Computed values

formula & symmetry & case & theory & remark & result \\
\hline
C & Fd$\bar{3}$m & nitrogen–sulfur defect pair (N$_{\mathrm{C}}$–S$_{\mathrm{C}}$), charge 0, spin 1/2, about Cs symmetry, nucleus: C with 4 C at 1.51 to 1.55 Å, 3.95 Å from the atom with the most spin & DD-PBE0 on HSE06 geometries & this charge is never the stable one & isotropic ¹³C hyperfine coupling a 36.6 MHz; axial ¹³C hyperfine coupling b (A∥ = a + 2b) 1.12 MHz; net spin on the atom (in its Voronoi cell) 0.014 electrons \\
beta-SiC & - & carbon–hydrogen defect pair (C$_{\mathrm{Si}}$–H$_{\mathrm{i}}$), 3C polytype, charge 0, spin 1/2, about C3v symmetry, nucleus: C with 4 Si at 1.88 to 1.89 Å, 5.07 Å from the atom with the most spin & r²SCAN on HSE06 geometries & in a test radical the isotropic part was over 25% off the all-electron value & isotropic ¹³C hyperfine coupling a 8.18 MHz; axial ¹³C hyperfine coupling b (A∥ = a + 2b) 0.15 MHz \\